Simulation summary

Within r2SCAN+rVV10, Li3Zn4GaAl2Si10S10 (Cm) is found to have a shear modulus μ of 35 GPa and a tensile modulus of 89 GPa.

monoclinic AlNdSrGeO$_6$ (P2$_1$/m) was studied in DFT (r2SCAN), where its crystallographic density D$_x$ equals 6.56 g cm⁻³ and its formation energy with respect to competing phases equals 20 meV per atom.

Within r2SCAN+rVV10, trigonal GaInSbAs (P3m1) is found to have a shear modulus μ of 31 GPa and a tensile modulus of 79 GPa.

Within derived from HSE06, and from the study of self-trapping (r2SCAN, with the carrier's self-interaction removed), trigonal Na$_3$Ge$_3$SbSi$_2$O$_{14}$ (P321) is found to have a calculated E$_g$ − STH level depth of 1.27 eV.

Within DFT (r2SCAN), a neutral nickel-site vacancy ($\mathrm{V_{Ni}}$) in monoclinic Pt$_2$Ni$_4$W$_3$ (P2$_1$/m) (at the Ni-rich extreme) is found to have a formation enthalpy of 1.76 eV.

Within DFT (r2SCAN), tetragonal GaNiPt$_2$ (P4/mmm) is found to have a maximum local magnetic moment of 0.72 μ_B, a volume magnetization μ$_{0M}$ of 0.19 T, a spin polarization ratio at the Fermi energy (absolute value) of 52 % and an energy gain of the FM state over the most stable alternative spin configuration of 10 meV per magnetic atom.

The (100) facet of orthorhombic Al$_2$OsRu$_2$Ti (Cmmm) was studied in DFT (r2SCAN) (remark: on (100), next to Al and Ru), where its r2SCAN activation energy for dissociation of adsorbed N$_2$ equals 2.17 eV, its E$_a$(N$_2$(g) dissociative adsorption, r2SCAN) equals 1.31 eV and its r2SCAN transition-state energy for N$_2$ dissociation equals 1.310 eV.

orthorhombic Rb$_{31}$GaB$_2$F$_8$Br$_{24}$Cl$_6$ (Cmm2) was studied in r2SCAN+rVV10, where its magnetic moment equals 0.00 Bohr magnetons per atom.

CdSiTe3 (C2221) was studied in G₀W₀@r2SCAN (with r2SCAN's spin-orbit coupling added), where its calculated lowest direct energy gap at the G0W0 level including spin–orbit interaction equals 2.01 eV and its calculated G₀W₀+SOC gap difference E$_g$(direct) − E$_g$(fundamental) equals 0.00 eV.

Within PET-MAD, on structures that it relaxed and DFT didn't, the (100) facet of monoclinic pentavanadium octasulfide (C2/m) (remark: on the first side of (100), O next to V, H to S) is found to have an energy barrier for dissociating gaseous H$_2$O on the surface from a machine learning force field (MLFF), with structures optimised by the same model of 0.67 eV, a ΔE‡(H$_2$O* dissociation, MLIP//MLIP) of 1.20 eV, a MLIP transition-state energy for H$_2$O dissociation on MLIP-relaxed structures of 0.67 eV and a machine-learned force field (MLFF) energy of side-by-side H$_2$O dissociation products at MLFF-optimized geometries of 0.30 eV.

Within r2SCAN+rVV10, the (10$\bar{1}$3) facet of trigonal ZrSc$_5$N$_4$ (P$\bar{3}$m1) is found to have a workfunction of 3.00 eV.

monoclinic MoNbTe$_3$I (C2/m) was studied in r2SCAN+rVV10, where its cell volume per atom equals 27.6 A^3/atom.

Within DFT (r2SCAN), cubic Pd$_2$Pb$_2$O$_7$ (Fd$\bar{3}$m) is found to have a magnetic moment of 0.00 Bohr magnetons per atom.

Within the study of adsorption in HSE06 (starting from r2SCAN's structures), the (0001) facet of hexagonal Cu$_5$S$_3$ (P6$_3$/mmc) is found to have a ΔE_H* (HSE06) of -0.36 eV.

Within HSEsol, orthorhombic GaSc$_{17}$Te$_9$S$_{18}$ (Imm2) is found to have a bandgap calculated with spin–orbit coupling (SOC) of 1.13 eV, a crystallographic density D$_x$ of 3.89 g cm⁻³ and a formation energy with respect to competing phases of 65 meV per atom.

Within DFT (r2SCAN), the (102) surface of InAlSb2 (I-42d) is found to have an E$_{surf}$ of 0.54 J/m2.

A Ga dopant on a Ge site in AgInGeS4 (Pna21) was studied in r2SCAN, against HSE06's band edges, where its ionization energy of the deepest defect level, measured from the nearer band edge equals 0.75 eV, its E$_A$ − E$_V$ equals 0.75 eV, its classical energy barrier to non-radiative capture at the defect equals 1.88 eV and its E$_{peak}$ of the acceptor emission equals 1.54 eV.

The (10$\bar{1}$0) facet of hexagonal CdSHCl (P6$_3$mc) (atoms: as cut) was studied in HSE06, as a correction to r2SCAN+rVV10, where its ionization potential from the HSE06 hybrid functional equals 7.59 eV and its HSE06 electron affinity equals 3.91 eV.

tetragonal SnTi$_2$O$_6$ (P4$_2$/mnm) was studied in DFT (r2SCAN), where its magnetic moment equals 0.00 Bohr magnetons per atom.

Sc3CO2 (C2/m) was studied in DFT (r2SCAN), where its crystallographic density D$_x$ equals 4.28 g cm⁻³, its formation energy with respect to competing phases equals -11 meV per atom, its atomisation energy per atom equals 6.79 eV/atom and its density of states at the Fermi level equals 0.22 per eV per atom.

Within DFT (r2SCAN), CuIr7O17 (P-1) is found to have a magnetic moment of 0.00 Bohr magnetons per atom.

Within r2SCAN+U ΔSCF, scaled to measurement, rhombohedral Mg$_2$Ba$_3$K$_2$H$_{12}$ (R$\bar{3}$m) is found to have an estimated energy of the first Ce³⁺ 4f–5d absorption band of 2.11 eV.

Within hybrid DFT (HSE06), triclinic Mo$_2$InCuO$_8$ (P$\bar{1}$) is found to have a calculated minimum direct band gap of 3.15 eV and a bandgap calculated with spin–orbit coupling (SOC) of 2.97 eV.

hexagonal W$_3$KTe$_3$ (P6$_3$/m) was studied in r2SCAN+rVV10, where its formation enthalpy equals -0.38 eV/atom.

Within DFT (r2SCAN), hexagonal ReCoN$_2$ (P$\bar{6}$m2) is found to have a cell volume per atom of 10.7 A^3/atom.

The (10$\bar{1}$2) facet of trigonal Cu$_2$Ag$_2$Te$_3$I$_2$ (P$\bar{3}$m1) was studied in r2SCAN+rVV10 (remark: perhaps lowered by a distortion), where its E$_{surf}$ equals 0.14 J/m2.

monoclinic HgMg$_3$O$_2$F$_4$ (C2/m) was studied in DFT (r2SCAN), where its shear modulus μ equals 20 GPa and its tensile modulus equals 54 GPa.

angelellite (Fe4O3(AsO4)2) (P-1) was studied in r2SCAN+U, where its formation enthalpy equals -1.59 eV/atom.

Within DFT (r2SCAN), tetragonal lithium triniobate (P$\bar{4}$2$_1$m) is found to have a crystallographic density D$_x$ of 4.98 g cm⁻³, a formation energy with respect to competing phases of 25 meV per atom and an atomisation energy per atom of 6.45 eV/atom.

Within hybrid DFT (HSE06), monoclinic TiSi$_{11}$N$_{16}$ (Pm) is found to have a magnetic moment of 0.00 Bohr magnetons per atom.

Within DFT (r2SCAN), monoclinic Al$_2$Ga$_4$AuAg$_2$Li$_3$O$_{12}$ (C2/m) is found to have a formation enthalpy of -2.04 eV/atom.

tetragonal yttrium oxyfluoride was studied in G₀W₀@r2SCAN (with r2SCAN's spin-orbit coupling added), where its calculated lowest direct energy gap at the G0W0 level including spin–orbit interaction equals 7.60 eV and its calculated G₀W₀+SOC gap difference E$_g$(direct) − E$_g$(fundamental) equals 0.24 eV.